DFT results

Q: What does r²SCAN+rVV10 give for the reaction [C2H5O]* + MoCl5 → Cl* + [C2H5O]MoCl4 at a full inhibitor layer of ethanol (bound by EtOH → C2H5O* + ½ H2; 6.7 per nm²) on bare TiN(100) surface (surface cell area 1.78 nm²) (remark: not checked against measurements; the separated products may be too high)?
A: The reaction energy (from the separated reactants to the separated products) is -0.59 eV.

Task: estimate the transition-state theory on rev-vdW-DF2//r²SCAN+rVV10 result for the reaction Si-H* + SiMe3(NMe2) → Si-SiMe3* + HNMe2 (SiMe3(NMe2) = (dimethylamino)trimethylsilane) on 4H-SiC(0001) surface with each outermost Si atom capped by a single H (lateral cell area 0.98 nm², under 10 Pa of gas) (remark: this method missed its lab check on sticking probabilities; on the hexagonally stacked one of this polytype's two terraces).
Answer: Arrhenius activation energy of the reaction from the adsorbed state (250 °C) 2.76 eV, log10 of the rate constant of the reaction from the adsorbed state in s⁻¹ (250 °C) -16.7, log10 of the reverse rate constant in s⁻¹ (250 °C) -6.3 and log10 of the reaction probability per collision (250 °C) -30.3

Q: What does PBE0-D3(BJ)//ωB97X-D3(BJ) give for dissociative electron attachment to gas-phase SbOBr2 yielding Br⁻ and SbOBr (remark: not checked against measurements)?
A: The thermochemical threshold energy at 0 K is -1.86 eV.

Task: estimate the LAK + Landauer transport result for Cl replacing Si at the (131) twin boundary of C54-type TiSi2 (1.37 solute atoms per nm², with a the shortest axis and c the longest) (remark: the same calculation in r2SCAN missed its lab check on pure metals' clean boundaries; may not be converged).
Answer: specific resistance added to the clean boundary's 0.020 fΩ m², specific resistance 1.93 fΩ m², mean electron reflection probability 54.8 % and Landauer conductance per area 0.2839 ×10¹⁵ S/m²

Q: What does r²SCAN+rVV10 give for tetrakis(dimethylamido)hafnium adsorbed on a full inhibitor layer of bis(dimethylamino)dimethylsilane (bound by SiMe2(NMe2)2 + H* → SiC4H12N* + C2H7N; 1.7 per nm²) on a-HfO2 with a surface OH coverage of 6.7 per nm² (surface cell area 1.19 nm²) (remark: one patch of a glass that a learned potential made)?
A: The shortest distance from the molecule's Hf to an inhibitor's H is 3.09 Å, the height of the precursor's Hf above the undisturbed layer's top heavy atom is 0.4 Å and the net Bader charge of the adsorbed molecule is 0.01 e.

Task: estimate the DFT (r2SCAN) result for an O atom (bonded to 1 Ga and 2 Zn; 3.08 Å from the defect) at an O vacancy (charge 0; the missing O was bonded to 1 In, 1 Ga and 2 Zn; nearest metals Ga at 1.5 Å, Zn at 1.5 Å, In at 2.2 Å, Zn at 2.5 Å and Zn at 3.6 Å) in non-crystalline InGaZnO4 formed by cooling at 3 kelvin per picosecond (remark: such values missed their lab check; a learned potential made the glass).
Answer: quadrupole coupling C_Q of ¹⁷O 4.13 MHz and field-gradient asymmetry η 0.05

Task: estimate the rev-vdW-DF2 result for an ordered monolayer of the alkene C8H7F9 (Si-H* + R-CH=CH2 → Si-CH2CH2R*, R = 1H,1H,2H,2H-perfluorohexyl) on H:Si(100)-(2×1) with one Si–H bond per dimer atom (2.26 molecules/nm², 2 per cell) (remark: this kind of calculation missed its lab check).
Answer: monolayer thickness (from the uncoated surface's top atom to the molecules', not counting H) 7.3 Å

Q: What does r²SCAN on r²SCAN+rVV10 geometries give for one HF molecule in densified amorphous SiO2 (at one cell's lowest site, centred 2.82 Å from the nearest atom of the undisturbed glass, closest contact H to O 1.80 Å) (remark: not checked against measurements; the glass is a bond-switching model)?
A: The solution energy (from the free gas, negative if bound) is -0.37 eV.

Task: estimate the r²SCAN+rVV10 result for a shorted capacitor of tetragonal (P4mm) PbTiO3 (001) between Al(001) electrodes (17 cation planes thick, ending in TiO2, fcc Al strained to fit the film, abrupt single-domain model, planes counted from the interface that the polarization points away from) (remark: not checked against measurements).
Answer: mean cation Bader charge in cation plane 1 2.18 e, mean cation Bader charge in cation plane 2 1.42 e, mean cation Bader charge in cation plane 3 2.27 e, mean cation Bader charge in cation plane 4 1.42 e, mean cation Bader charge in cation plane 5 2.28 e and mean cation Bader charge in cation plane 6 1.42 e

Task: estimate the ωB97M-V//ωB97X-D3(BJ) result for gaseous MoCl3(NMe2)⁻ (anion of: trichloro(dimethylamido)molybdenum).
Answer: ground-state spin multiplicity 4

Q: What does r²SCAN molecular dynamics give for the recoil ejection of AlF from the surface of fluorinated α-Al2O3(0001), with 5.1 terminal F and 5.1 bridging F per nm² (kick along the outward normal to the group AlF as a whole, which has 2 Al-O and 1 Al-F bonds to the surface and whose Al lies 1.61 Å below the highest atom, 1.37 nm² cell at 0 K) (remark: not checked against measurements)?
A: The outward kinetic energy left to the AlF once it has escaped (estimated after a recoil of 14.15 eV) is 0.82 eV and the outward kinetic energy left to the AlF once it has escaped (estimated after a recoil of 15.3 eV) is 2.00 eV.

Task: estimate the scalar-relativistic CCSD(T) result for an isolated pair of neutral I and Re atoms (lowest electronic state found, relative to the separate atoms) (remark: not checked against measurements; lacks spin-orbit coupling, which matters here).
Answer: interaction energy (2 Å apart) 2.545 eV and interaction energy (2.2 Å apart) -0.557 eV

Task: estimate the rev-vdW-DF2 result for the reaction CH3OH* + O* → CH3O* + OH* on Ru(0001) (remark: this method missed its lab check).
Answer: activation barrier from the separately adsorbed reactants 0.47 eV

Task: estimate the ωB97M-V//ωB97X-D3(BJ) result for gas-phase SiH3⁺ formation via e⁻ + B(SiH3)2 → B(SiH3) + SiH3⁺ + 2e⁻ (remark: not checked against measurements; a structure keeps a stray imaginary mode).
Answer: thermochemical threshold energy at 0 K 11.27 eV

Task: estimate the RPBE on r²SCAN+rVV10 geometries result for Cu adatom on free-standing single-layer 1H-MoS2 under 4% biaxial tensile strain, with one S vacancy in the top face and one in the bottom face as close as possible (remark: the same calculation in r2SCAN+rVV10 missed its lab check).
Answer: binding energy (at its deepest site, against the free atom, positive if bound) 2.50 eV, energy relative to the free atom (at the transition state for passing through) -1.13 eV, energy relative to an adatom on the pristine sheet (at its deepest site) -1.39 eV and energy relative to an adatom on the pristine sheet (at the transition state for passing through) -0.03 eV

Task: estimate the r²SCAN+rVV10 result for the reaction NH3(g) → NH2* + H* (dissociative adsorption; NH2 goes to the Ga atom and H to the N atom) at two bonded surface atoms (bare Ga and bare N) on clean GaN(10-10) with one Sc atom substituted at the nearest same-type surface site not bonded to the reaction site (1.32 nm² supercell) (remark: this method missed its lab check on barriers; the adsorbed state is at another site).
Answer: activation barrier (from the adsorbed state) 0.95 eV

Q: What does rev-vdW-DF2 give for Mo(OH) on Mo(321) (remark: some starts fell apart, so it may be short-lived)?
A: The net Bader charge on the adsorbate is -0.54 e, the work function change on adsorption (one adsorbate per 1.11 nm²) is -0.45 eV and the highest harmonic wavenumber of the adsorbate is 3605 cm-1.

Q: What does r²SCAN + spin-orbit coupling + Boltzmann transport with a constant mean free path give for orthorhombic TiCuGe in #62 (r2SCAN-relaxed structure, b < a < c) (remark: not checked against measurements)?
A: The transverse orbital magnetoresistance Δρ/ρ (averaged over three axes, with field times mean free path at 100 T nm) is 2.4 %, the transverse orbital magnetoresistance Δρ/ρ (averaged over three axes, with field times mean free path at 1000 T nm) is 57 %, the longitudinal orbital magnetoresistance Δρ/ρ (averaged over three axes, with field times mean free path at 100 T nm) is 1.1 % and the longitudinal orbital magnetoresistance Δρ/ρ (averaged over three axes, with field times mean free path at 1000 T nm) is 23 %.

Q: What does rev-vdW-DF2 give for splitting of adsorbed CO into adsorbed carbon and adsorbed O on Al-terminated RuAl(100) (remark: not checked against measurements)?
A: The reaction energy (each species adsorbed separately) is -0.47 eV.

Task: estimate the r²SCAN-D4//ωB97X-D3(BJ) result for the gas-phase ion-pair formation e⁻ + SbCl2(OMe) → SbCl(OMe)⁺ + Cl⁻ + e⁻ (remark: not checked against measurements).
Answer: thermochemical threshold energy at 0 K 7.60 eV

Task: estimate the DFT (PBEsol) result for a 6-atom Ru cluster on monolayer MoS2 (lowest form found, unreacted with the surface) (remark: the same calculation in r2SCAN+rVV10 missed its lab check; its magnetic state differs between methods).
Answer: binding energy per atom against isolated adatoms (positive if bound) 1.41 eV, energy to detach one atom as an isolated adatom 1.82 eV, energy per atom relative to the bulk metal 2.60 eV, binding energy per atom against free atoms (positive if bound) 5.17 eV and energy to split into adsorbed clusters of 3 and 3 atoms 1.72 eV

Task: estimate the LDA on rescaled PBEsol geometries result for the ledge along [1-10] on the (110)-oriented surface of cubic Cu in #225 (vicinal model: unreconstructed (3 3 -1), single-height steps, terrace width = 5.3 Å) (remark: the same calculation in r2SCAN+rVV10 missed its lab check).
Answer: step formation energy per period 14 meV and step formation energy per length 5.7 meV/Å

Q: What does RPBE at r²SCAN's lattice give for the N interstitial in m-ZrO2 (charge +1, C1 symmetry, local vibrational mode: the only one) (remark: its lab check passed, but had no case like this)?
A: The harmonic wavenumber is 851 cm-1.

Q: What does HSE06 on r²SCAN+rVV10 geometries give for a stack of MoS2, WS2 and MoS2 (bottom to top) in AbA CaC AcA stacking (sites lettered from the bottom, anions in capitals, strained to a common lattice) (remark: not checked against measurements)?
A: The computed band gap is 1.47 eV.